Crystal; Space group; System; Functional; Remark; Result
monoclinic ZrO₂; -; Mg atom occupying a Zr lattice site, net spin 1 μB at charge -1 and 0 μB at charge -2; HSE06 hybrid DFT; "one charge is never the lowest (negative U); from an extrapolated curve; such barriers missed their lab check, and real ones can be far lower"; electron capture barrier from Marcus theory (initial charge state -1) 1.72 eV
amorphous GaZnO_x (Ga/Zn = 2/1); -; "O atom (bonded to 2 Ga and 1 Zn; 3.13 Å from the defect) at an O vacancy (charge +2; the missing O was bonded to 2 Ga and 1 Zn; nearest metals Ga at 2.1 Å, Zn at 2.1 Å, Ga at 2.5 Å, Zn at 2.8 Å and Ga at 3.1 Å)"; r2SCAN meta-GGA; "such values missed their lab check; a learned potential made the glass; includes a lasting rearrangement of the glass"; "¹⁷O C_Q 5.29 MHz; asymmetry ηQ of the quadrupole coupling tensor 0.27"
the aqueous oxidation of the Si-Ge bond of SiH3-GeH3 (a cluster model of SiGe) by H2O2 with NH3; -; 3 further explicit waters, etchant at 1 mol/L, its parts already together, an alternative to the lowest path found, multistep oxidation; PBE0-D3(BJ)/SMD//B3LYP-D4; "this method missed its lab check; the vibrations don't confirm a saddle; ωB97M-V's barriers for Ge and SiGe are far above those from measured etch rates"; effective activation Gibbs energy at 25 °C (maximum rise above the lowest preceding minimum, reactants included) 94.0 kJ mol⁻¹
AlH₃(N(CH₃)₃)* → AlH₃* + N(CH₃)₃* on Ir(111) precovered with 6.8 Cl per nm²; -; 1.03 nm² cell; r2SCAN+rVV10//rev-vdW-DF2; "the same calculation in rev-vdW-DF2 missed its lab check on clean surfaces' barriers; only an estimate, as no saddle converged"; TS energy vs. gas-phase reactant -3.19 eV
wurtzite AlN; P63mc; O on N's site next to Zr on Al's site, charge -1, spin 1/2, about Cs symmetry, nucleus: Al with 3 N at 1.93 to 1.96 Å, 2.7 Å from the atom with the most spin; PBEsol on HSE06 geometries; -; "²⁷Al quadrupolar coupling constant -9.12 MHz; spin density integrated over the atom's Voronoi cell 0.100 electrons"
the reaction 23/2 NiAl(s) + Ni(iPr-amd)2(g) → 5/2 Ni5Al3(s) + 4 AlN(s) + 15/2 C(s) + 17/2 CH4(g); -; iPr-amd: N,N'-diisopropylacetamidinate; optB88-vdW//rev-vdW-DF2; this method missed its lab check, putting depositions too far uphill; "reaction energy without zero-point or thermal corrections -13.97 eV; ΔrG at 200 °C, pi = 1 bar for every gas -18.84 eV; ΔrG at 300 °C, pi = 1 bar for every gas -19.69 eV; ΔrG at 400 °C, pi = 1 bar for every gas -20.52 eV"
gaseous As(vinyl); -; name: vinylarsenic; binary-encounter-Bethe (BEB) theory on G0W0 levels//ωB97X-D3(BJ); not checked against measurements; "total electron-impact ionization cross section at 70 eV 9.51 Å²; total electron-impact ionization cross section at 100 eV 8.90 Å²; total electron-impact ionization cross section at 200 eV 6.70 Å²; total electron-impact ionization cross section at 500 eV 3.77 Å²; total electron-impact ionization cross section at 1000 eV 2.25 Å²"
OH-terminated amorphous HfO₂ (6.7 OH nm⁻²); -; "C atom (bonded to 2 H, N and C; one of 2 alike) of intact adsorbed HNEt2, coverage 0.84 per nm²"; HSE06 ΔSCF on r2SCAN+rVV10 geometries; "not checked against measurements; one small patch, and a learned potential made the glass"; core-level C 1s binding-energy shift (relative to C bonded to 2 H, N and C in gaseous HNEt2) -0.84 eV
aqueous cleavage of the Sn-O bond of Sn(CH3)2(OH)-OSn(OH)2CH3 (a cluster model of a tin-oxo resist) by HF with H3O⁺; -; 3 further explicit waters, etchant at 1 mol/L, its parts already together, a path on which the metal first binds the new group; LC-ωPBE-D3(BJ)/SMD//B3LYP-D4; "this method missed its lab check; includes the metal's uptake of water; the metal may hold too few waters; forms with a further bridge, which can be much lower, were left out"; "Gibbs free energy of the reactant complex relative to the separated reactants at 25 °C -56.0 kJ mol⁻¹; ΔG‡(TS1) vs. separated reactants (Sn–F formation + H transfer, 25 °C) -37.6 kJ mol⁻¹; Gibbs energy with respect to the infinitely separated reactants of the intermediate with the bond intact and a new group other than water coordinated to the metal at 25 °C -69.4 kJ mol⁻¹; Gibbs energy of the second transition state relative to the separated reactants, Sn–O forms and Sn–O breaks, 25 °C -32.8 kJ mol⁻¹; ΔG(separated reactants → product complex) at 25 °C -55.3 kJ mol⁻¹"
transition state of the gas-phase oxidative addition Rh(C2H4)2(acac) + CH4 → RhH(C2H4)2(acac)(CH3); -; "singlet path; acac: acetylacetonate"; ωB97X-D3(BJ); -; "magnitude of the imaginary wavenumber 926 cm⁻¹; sum of Hirshfeld atomic charges Σq over the fragment from reactant 1 0.08 e"
amorphous In-Zn oxide (In:Zn = 1:3); -; defect-free; LAK ΔSCF on r2SCAN geometries; "such values missed their lab check; a learned potential made the glass"; "change in the average core-level binding-energy difference O 1s minus Zn 2p from crystalline ZnO, maximum among 7 quenched samples -0.44 eV; between-sample variability (1 s.d.) of the shift in the mean O 1s binding energy referenced to Zn 2p, for 7 quenched samples 0.05 eV"
the reaction Hf(CH3)2Cp2* → Hf(cyclo[CCHCHCHCH])(CH3)2(Cp)* + H* on Hf/N-terminated HfN(100); -; -; rev-vdW-DF2; "this method missed its lab check; an adsorbed state has a lower form, perhaps behind a barrier; the saddle has no imaginary mode on a rigid slab"; forward barrier Ea,fwd, referenced to the adsorbed reactant 0.67 eV
MoHCl₄ + H₂ → MoH₂Cl₃ + HCl (gas-phase protonolysis); -; -; PW6B95-D3(BJ)//ωB97X-D3(BJ); "the same calculation in ωB97M-V missed its lab check on activation energies; a lower saddle may exist"; 298 K activation enthalpy for the doublet channel measured from the separated-reactant asymptote 96.1 kJ mol⁻¹
P on Si's site with added H near the interface of pseudomorphic Si0.5Ge0.5 on Si(001); -; 3.4 Å into the Si from interface 1; HSE06 hybrid DFT; "one site in one model; the passivant doesn't stay bonded at the defect; its depth differs with its charge; not checked against measurements"; "binding energy (positive if bound) relative to interstitial H 6.8 Å into the Si (Fermi level at the VBM of Si0.5Ge0.5) 0.05 eV; binding energy (positive if bound) relative to interstitial H 6.8 Å into the Si (Fermi level at mid-gap of Si0.5Ge0.5) 0.58 eV; binding energy (positive if bound) relative to interstitial H 6.8 Å into the Si (Fermi level at the CBM of Si0.5Ge0.5) 0.58 eV"
VC; Fm-3m; F at an interstitial site, most stable site, F takes a site of C and pushes that atom out, F next to 6 V and 4 C, host C displaced off the lattice sites, F taken from F2 gas; PBEsol on rescaled r2SCAN geometries; "not checked against measurements; run without spin, though r2SCAN would give the crystal moments"; "solution energy without ZPE correction 0.19 eV; heat of solution with the ZPE correction calculated in r2SCAN 0.21 eV"
Pb2ZrTiO6; R3m; Co on Ti's site, with the pure elements as reservoirs; HSE06 hybrid DFT; "a hybrid suits this metal reservoir poorly; not checked against measurements"; "defect formation energy with EF halfway between the VBM and CBM 5.60 eV; ground-state defect charge for EF − EV = Eg/2 -2 e; formation energy at the VBM for charge state +3 6.90 eV; formation energy at the VBM for charge state -1 8.14 eV; formation energy at the VBM for charge state -2 9.52 eV"